Computed values

[DD-r2SCANH] RbAgMgCl4 (I4mm): calculated band gap = 5.90 eV
[DFT (PBEsol)] Ruddlesden-Popper Sr3Fe2O6, applied [001]–[110] shear of +3% (remark: not the ground state): net moment = 0.76 μB per atom
[HSE12s] SrIrZn2 (R3m), (0001) plane strained biaxially by -4.5%, remaining dimensions unchanged: calculated band gap = 0.00 eV
[optB88-vdW] Mo3WO8 (Pm-3m) (remark: doubtful: a missing or small moment may come from starting with too little spin, or none): calculated band gap = 0.00 eV